DFT results

the surface reaction Al(CH₃)₂Cl₂* + Ti(CH₃)Cl₂* → Ti(CH₃)₂Cl₂* + Al(CH₃)Cl₂* on the Al-terminated γ-TiAl(110) surface was studied in RPBE//rev-vdW-DF2 (remark: this method puts whole depositions too far uphill; may include the slab's own magnetism), where its energy change of the surface reaction, each species adsorbed on its own equals -0.20 eV.
Within ωB97X-D3(BJ), gaseous Sc(NH2)⁺ (doublet, cation of: amidoscandium) is found to have a Sc–N separation of 1.922 Å.
A C atom (bonded to 3 C) of gaseous toluene (isolated molecule) was studied in r2SCAN on r2SCAN+rVV10 geometries, where its Bader atomic charge q(C) in the electronic ground state equals -0.08 e and its final-state Bader charge of C, including the core-hole charge equals -1.22 e.
Within DFT (LDA), neodymium indate perovskite is found to have a static dielectric constant ε_0 (at 0 K) of 20.9.
Within r2SCAN on r2SCAN+rVV10 geometries, a free-standing (001) film of 6 cation layers cut from polar orthorhombic (Pca21) HfO2 (polar axis c, 1×2 cell, with 2 × (OH⁻ added on the positive face and H⁺ added on the negative face), doped with 1 Ce for Hf per 52 Å² cell, dopants in the outermost cation layer at the polarization's negative face) (remark: not checked against measurements; sensitive to the arrangement of H) is found to have a change in vacuum-level offset upon doping (positive-polarization face minus negative-polarization face) of -0.54 eV.
a free-standing (001) film of 6 cation layers cut from polar orthorhombic (Pca21) HfO2 (polar axis c, 1×2 cell, with 2 × (OH⁻ added on the positive face and H⁺ added on the negative face), doped with 1 La for Hf and 1 F for O per 52 Å² cell, dopants in the middle layers) was studied in r2SCAN+rVV10 (remark: not checked against measurements), where its ⟨ECoN⟩ of La equals 6.1, its average La–ligand distance in the first coordination shell equals 2.361 Å, its ⟨q_Bader⟩ of La equals 2.15 e, its mean number of cations bound to F equals 2, its average F–ligand distance in the first coordination shell equals 2.140 Å and its ⟨q_Bader⟩ of F equals -0.79 e.
P trapped at a vacancy in Ru (P63/mmc) (vacancies in equilibrium, under 1 bar each of PH3 and H2, if no compound forms) was studied in DFT-r2SCAN (remark: not checked against measurements; beyond the dilute limit, so only a formal value), where its common logarithm of the equilibrium P-to-host atom ratio in solid solution at 100 °C equals -1.7, its common logarithm of the equilibrium P-to-host atom ratio in solid solution at 400 °C equals 0.0 and its common logarithm of the equilibrium P-to-host atom ratio in solid solution at 800 °C equals 0.9.
Within PBE0-D3(BJ), the gas-phase reaction Al(CH3)ClF → AlF + CH3Cl (remark: a bond opens before this saddle, over an unknown barrier) is found to have an abs(ν_imag) at the TS of 757 cm⁻¹, a TS Al···Cl distance (bond cleavage) of 2.299 Å, a TS Al···C distance (bond cleavage) of 2.731 Å and a d(C–Cl) at the transition state for the incipient bond of 2.268 Å.
the gas-phase dissociation BCl3(AsH3)⁺ (in loosely held pieces) → BCl3 + AsH3⁺ was studied in ωB97M-V//ωB97X-D3(BJ) (remark: not checked against measurements; DFT may falsely share the charge between the ion's pieces), where its ΔE of dissociation at 0 K equals 0.53 eV.
the gas-phase reaction GaMe2(OiPr) + NH3 → GaMe(NH2)(OiPr) + CH4 was studied in ωB97M-V//PBE0-D3(BJ) (remark: not checked against measurements; the barrier from the reactants' complex may be much higher), where its one-step enthalpic barrier at 298 K, measured from the isolated reactants equals 89.7 kJ/mol, its Gibbs free energy of activation at 298 K and 1 bar (one step, relative to separated reactants) equals 137 kJ/mol, its Gibbs free energy of activation at 500 K and 1 bar (one step, relative to separated reactants) equals 169 kJ/mol and its Gibbs free energy of activation at 700 K and 1 bar (one step, relative to separated reactants) equals 200 kJ/mol.
Within ωB97M(2) with measured sublimation enthalpies and rev-vdW-DF2's formation energy of the solid, the reaction Co(tmeda)Cl2(g) + 6 SiH3Cl(g) → CoSi2(s) + tmeda(g) + 4 SiCl2(g) + 9 H2(g) (tmeda: tetramethylethylenediamine) (remark: the same calculation in ωB97M-V missed its lab check) is found to have a ΔH_rxn(298 K) of 4.10 eV.
Within LAK + Boltzmann transport with a constant mean free path, YRh₃Si₂ (#191) (r2SCAN structure) (remark: the same calculation in r2SCAN missed its lab check; so anisotropic that a polycrystal's value can lie far from the mean) is found to have a low-field Hall coefficient R_0 for H ∥ a at T = 295 K of 0.254 ×10⁻¹⁰ m³/C, a low-field ordinary Hall coefficient R_H at 295 K for B ∥ c of -11.3 ×10⁻¹⁰ m³/C and an ordinary ⟨R_H⟩ (295 K, B → 0, orientation average) of -3.61 ×10⁻¹⁰ m³/C.